Calculated properties

Q: What does r²SCAN give for a cubic GaN crystal with 10^17.8 magnesium atoms per cubic centimeter, grown at 1350 °C and anion share 1 in a hydrogen ambient of 10^0 bar and subsequently heat-treated at 900 °C (remark: hydrogen from H2 or its compound with the anion, whichever gives it the lower chemical potential)?
A: The Fermi level at 300 K is 0.145 eV.

Q: What does r²SCAN give for ZnO, doped with 10^15.4 cm⁻³ N, grown at 600 °C with anion share 1 and 10^0 bar of hydrogen (remark: hydrogen from H2 or its compound with the anion, whichever gives it the lower chemical potential)?
A: The Fermi level at 300 K is 0.994 eV and the supersaturation is 2.81 eV.

Q: What does r²SCAN give for GeO<sub>2</sub> doped with aluminum (10^19.8 atoms/cm³) and silicon (10^17.8 atoms/cm³) and grown in 10^0 bar of hydrogen at 950 °C and anion share 1 (remark: hydrogen from H2 or its compound with the anion, whichever gives it the lower chemical potential)?
A: The Fermi level at 300 K is 0.0182 eV, the acceptor level is 0.112 eV, the log10 of the compensating charge per cm³ is 15.75, the log10 of the solubility per cm³ is 20.38 and the supersaturation is -0.185 eV.

Task: estimate the r²SCAN result for AlN (dopant: Mg, doping density: 10^16/cm³, growth: 1300 °C at anion share 1).
Answer: Fermi level at 300 K 0.282 eV and acceptor level 0.309 eV